First-principles data

r²SCAN predicts that Gd7ScNb8O32 (space group C2) (remark: the magnetic order is undecided) has a net magnetic moment μ of 0.1 μB per atom.

r²SCAN predicts that ZnPtGe (space group F-43m) has a net magnetic moment μ of 0.0 μB per atom.

r²SCANh gives Ta16CaSr7O48 (space group Cm) a net magnetic moment μ of 0.0 μB per atom.

HSE06+D3 predicts that W7TiS16 (space group R3m) has a net magnetic moment μ of 0.0 μB per atom.

r²SCAN predicts that Cu3VTe3Se (space group R3m) has a net magnetic moment μ of 0.0 μB per atom.

r²SCAN+rVV10 predicts that AlMg2CuSe4 (space group I-4) has a net magnetic moment μ of 0.0 μB per atom.

r²SCAN predicts that V2CAs (space group P63/mmc) has a net magnetic moment μ of 0.0 μB per atom.

r²SCAN predicts that In2Pd4La (space group I4/mmm) has a net magnetic moment μ of 0.0 μB per atom.

r²SCAN gives Bi3Ba2RbO9 (space group P-3m1) a net magnetic moment μ of 0.0 μB per atom.

r²SCAN predicts that Ti4TlS8 (space group R-3m) has a net magnetic moment μ of 0.0 μB per atom.

r²SCAN gives SrCaMgP2 (space group Cmc21) a net magnetic moment μ of 0.0 μB per atom.

r²SCAN predicts that Ta2CrRe (space group Fm-3m) (remark: the magnetic order is undecided) has a net magnetic moment μ of 0.2 μB per atom.